Simulation summary

Compound & Space group & Case & Functional & Computed band gap [eV] \\
\hline
Bi$_{10}$La$_{6}$NbTi & P$\bar{3}$1m, No. 162 & +0.5% biaxial strain in the (0001) plane & GGA-PBEsol & 0.00 \\
Co$_{2}$CuZr$_{2}$ & C2/c, No. 15 & - & HSE & 0.00 \\